Simulation summary

At the PBEsol level, CuSbSe (space group Pmn21) shows a bulk modulus B0 of 80 GPa.

At the HSE06 level, the (10-10) surface of Sn3Pt2Sc3 (space group P-62m) (19.3 Å film) shows a calculated bandgap energy of 0.0 eV.

At the r²SCAN level, Ga substituting for Au (next to 6 Au, 6 La and 2 Sr) in SrLa5Au6 (space group C2/m) (1 in 18) shows a lattice constant a of 5.348 angstrom, a lattice constant b of 16.07 angstrom, a unit-cell parameter c of 7.536 angstrom, a ⟨dNN⟩ (dopant site, 14-fold coordination) of 3.486 angstrom and a relative change in mean atomic volume of 0.059 %.

At the MS1 level, Nb8Ta3AlMo4 (space group Pm-3m) (remark: doubtful: it includes the strain energy of another functional's geometry) shows a ΔHf of -0.1 eV per atom.

According to r²SCAN+SOC, a boron atom occupying a nitrogen lattice site (B_N) (site 3 of 3) in HfSc4N5 (space group Immm) (20% B) has a DOS within ~0.4 eV of EF of 0.272 states/eV per atom.

At the r²SCAN level, the (110) surface of AgPdSc2 (space group Fm-3m) (4.7 Å film) shows a work function Φ of 3.5 eV.

At the r²SCAN level, TaTi3Ru4 (space group Im-3m) shows a D_calc of 10.22 g/cm3, an avg. NN distance rNN of 2.679 angstrom, a lattice constant a of 6.187 angstrom, an average distance between Ti and its 8 nearest neighbours of 2.679 angstrom and an average distance between Ta and its 8 nearest neighbours of 2.679 angstrom.

At the PBEsol level, Co2PdIrSi2 (space group P4mm) shows a C13 of 199.8 GPa, a C33 of 377.1 GPa, a C44 of 75.21 GPa, a maximum spin magnetic moment on a single atom of 0.346 Bohr magnetons, a Poisson's ratio (Hill) of 0.351 and a speed of sound (longitudinal, polycrystalline) of 5.713 km/s.

At the PBEsol level, VW3S4Te4 (space group P3m1) shows an electron spin polarization in an energy window around EF of -20.53 % and a maximum spin magnetic moment on a single atom of 0.971 Bohr magnetons.

At the HISS level, the (100) surface of NiCs2Cl5 (space group I4mm) (7.2 Å film) shows an EA of 5.7 eV.

At the r²SCAN+D3(BJ) level, the (100) surface of SrAgGe3 (space group I4mm) (9.1 Å film) (remark: doubtful: it includes the strain energy of another functional's geometry) shows a surface formation energy of 0.7 J/m².

According to HSE06, a neutral Li-on-Re antisite in Li2ReO3 (space group R-3c) (48-atom cell, from the pure elements) (remark: doubtful: it includes the strain energy of another functional's geometry) has a formation energy E_f of -2.0 eV.